Calculated properties

Q: What does ωB97X-D3(BJ) give for the homogeneous gas-phase protolytic reaction between RhF5I and HI producing RhF4I2 and HF (remark: spin-contaminated; a ground state's spin is unsure; a species has a lower, rearranged form)?
A: The entropy of reaction at 298 K and 1 bar is 3.2 J/(mol K) and the ΔZPE of reaction is 3.5 kJ/mol.

Q: What does HISS give for a near-interface V_Si in the HfO2/SiO2/Si(001) gate stack (SiO2/Si(001) interface 1 at the upper face of the Si, 4.4 Å deep in Si, site with Si coordination number 4) (remark: one site in one model; the defect moves or rebonds away from this site; a nearby site is lower; a lower state of another sort isn't counted; not converged with the cell's size; a broken-symmetry spin state; the same calculation in HSE06 missed its lab check)?
A: The energy of the +2/0 charge transition level above the valence-band maximum of silicon is 0.22 eV.

Task: estimate the ωB97M-V//ωB97X-D3(BJ) result for gaseous Pt(CO)3(CNMe) (name: tricarbonyl(methyl isocyanide)platinum) (remark: not checked against measurements).
Answer: vertical ionization potential 8.22 eV, first adiabatic ionization energy 7.30 eV, adiabatic electron affinity (anion is a weakly bound complex of fragments) 0.77 eV and E(neutral) − E(anion) at the optimised anion geometry (weakly bound fragments) 1.67 eV

Q: What does r2SCAN ΔSCF on r2SCAN+rVV10 geometries give for a C atom (bonded to 3 H and C) of intact adsorbed BuPO3H2 on clean Mo(110) surface (adsorbed at a surface density of 0.65 × 10¹⁴ per cm²) (remark: not checked against measurements)?
A: The core-level C 1s binding-energy shift (relative to C bonded to 3 H and C in gaseous BuPO3H2, after adding the adsorbate-free surface's work function) is -1.26 eV, the initial-state part of the C 1s shift (relative to C bonded to 3 H and C in gaseous BuPO3H2, after adding the adsorbate-free surface's work function) is 0.75 eV and the final-state (screening) part of the C 1s shift (relative to C bonded to 3 H and C in gaseous BuPO3H2, after adding the adsorbate-free surface's work function) is -2.01 eV.

Q: What does r2SCAN ΔSCF on r2SCAN+rVV10 geometries give for a C atom (bonded to 3 H and C; one of 2 alike) of intact adsorbed ZnEt2 on clean Cu(111) surface (adsorbed at a surface density of 0.67 × 10¹⁴ per cm²) (remark: not checked against measurements; at best metastable, as a reacted form is lower)?
A: The C 1s core-level shift vs. C bonded to 3 H and C in gaseous DEZ (adsorbate-free surface work function added) is -1.44 eV, the initial-state part of the C 1s shift (relative to C bonded to 3 H and C in gaseous ZnEt2, after adding the adsorbate-free surface's work function) is 0.70 eV and the final-state (screening) part of the C 1s shift (relative to C bonded to 3 H and C in gaseous ZnEt2, after adding the adsorbate-free surface's work function) is -2.14 eV.

Task: estimate the HSE06-D3//r2SCAN+rVV10 result for acetylacetone (enol) adsorbed on GaN(0001), with H on three in four of the top Ga atoms (non-dissociative adsorption, θ = 0.95 nm⁻²) (remark: not checked against measurements; the slab has an unscreened polarization field; at best metastable, as a reacted form is lower in r2SCAN+rVV10; a bond of the surface opens).
Answer: adsorption energy (negative if bound) -1.77 eV

Task: estimate the r2SCAN+rVV10 result for a C atom (in C9H17N2Zr; bonded to 3 H, N and Zr) of the adsorbed product of the step O-H* + ZrCp(NMe2)3 → O-Zr(C5H5)(NMe2)2* + HNMe2 on monoclinic HfO2(001) hydroxylated to 7.6 bridged OH groups/nm² (adsorbed at a surface density of 0.95 × 10¹⁴ per cm²) (remark: the product may have lower forms).
Answer: length of the shortest carbon–hydrogen bond 1.09 Å, d_max(C–H) 1.13 Å, interatomic distance between bonded C and N atoms 1.46 Å, interatomic distance between bonded C and Zr atoms 2.67 Å and z − z(top heavy atom of the adsorbate-free surface) 1.7 Å

Task: estimate the r2SCAN-D4/SMD//B3LYP-D4 result for Ta–O bond cleavage in TaO(OH)2-OTaO(OH)2 (a cluster model of Ta2O5) by OH⁻ in aqueous solution (hydrolysis route, +1 explicit H2O, 1 M etchant) (remark: this method missed its lab check; the metal has fewer neighbors than in many solids, so may react far more easily than its film; the metal may hold too few waters; with so few waters the barrier may be far off; ωB97M-V's barriers on metals are below measured ones; forms with a further bridge, which can be much lower, were left out).
Answer: ΔG‡ at 25 °C (maximum rise in G from the reactants or any prior minimum) 43.1 kJ/mol and log10(k_Eyring/s⁻¹) per bond at 25 °C with 1 mol/L etchant 5.2

Q: What does PBEsol on r2SCAN geometries give for Zr_Ti in hexagonal Ti2AlC (P6_3/mmc) (remark: not checked against measurements)?
A: The dissolution energy of Zr with elemental bulk Zr and Ti as reference states is 0.44 eV.

Q: What does r²SCAN give for an O atom (bonded to 1 In, 1 Ga and 2 Zn; 3.43 Å from the defect) at interstitial H (charge -1; as a hydroxyl; nearest metals Zn at 2.5 Å, Zn at 2.6 Å, In at 2.8 Å, Ga at 2.9 Å and Zn at 3.1 Å) in InGaZnO4 in a low-density amorphous state at 5.24 g/cm³ (remark: such values missed their lab check; a learned potential made the glass; the structure isn't a minimum in HSE06; metals trap two of the electrons, and in HSE06 such forms are almost never as stable as charge +1)?
A: The C_Q (e²qQ/h) of ¹⁷O is 3.73 MHz and the EFG asymmetry parameter η is 0.49.

Task: estimate the r2SCAN+rVV10 result for a 3-atom Ru cluster on the bare m-WO3(001) surface (lowest-energy isomer identified, without surface reaction) (remark: this method missed its lab check).
Answer: per-atom dissociation energy of the supported cluster into isolated adatoms 0.43 eV, formation energy per atom with respect to bulk metal 2.64 eV and per-atom atomisation energy of the adsorbed cluster into gas-phase atoms, leaving the clean slab 4.03 eV

Q: What does PBEsol on HSE06 geometries give for a La_Hf-Si_Hf pair in ordered Hf0.5Zr0.5O2 (Pc) (polar o-phase, (001) planes stacked Hf/Zr/Hf/Zr, q = 0, spin state S = 1/2, local symmetry ~C1) (remark: a lower, rearranged state exists)?
A: The combined contribution of all hafnium atoms to the net spin magnetisation is -0.01 electrons, the combined contribution of all lanthanum atoms to the net spin magnetisation is 0.01 electrons, the combined contribution of all oxygen atoms to the net spin magnetisation is 1.00 electrons, the combined contribution of all silicon atoms to the net spin magnetisation is 0.00 electrons and the combined contribution of all zirconium atoms to the net spin magnetisation is 0.00 electrons.